compound & space group & theory & elastic constant C33 [GPa] & elastic constant C44 [GPa] & Poisson's ratio (Hill average) & longitudinal speed of sound in a polycrystal [km/s] & transverse speed of sound in a polycrystal [km/s] & elastic Debye temperature [K] \\
\hline
trigonal K$_{3}$Ta$_{2}$NbO$_{9}$ & P$\bar{3}$m1, #164 & DFT (PBEsol) & 328.8 & 153.4 & 0.239 & 7.645 & 4.478 & 634.1 \\